Compound & Symmetry & System & Functional & Result \\
\hline
tetragonal TiW$_4$ & I4/m, No. 87 & - & LDA & density of states within about 0.2 eV of the Fermi energy 0.527 states/eV per atom \\
rhombohedral Mo$_{15}$Sn$_2$Se$_{19}$ & R$\bar{3}$c, No. 167 & biaxially strained by -3% in the (0001) plane & PBEsol & computed energy band gap 0.0 eV \\